DFT results

When barium calcium zinc oxide (Ba$_{7}$Ca$_{8}$ZnO$_{16}$) (space group Pm, #6) is calculated with r2SCAN0, the calculated VBM–CBM gap is 4.99 eV. We ran DFT (r2SCAN) on gold scandium oxide (AuScO$_{2}$) (space group R$\bar{3}$m, #166) and found that its crystal density is 8.24 g/cm³, its E$_{hull}$ (compound itself excluded from the hull) is 18 meV per atom and its cohesion energy is 5.71 eV/atom. We ran DFT (r2SCAN) on B3AsP2 (space group Cmc21) and found that its volume per atom is 12.3 Å3/atom. When CdSi20As2 (space group P-3m1) is calculated with DFT (r2SCAN), the magnetic moment is 0.00 Bohr magnetons per atom.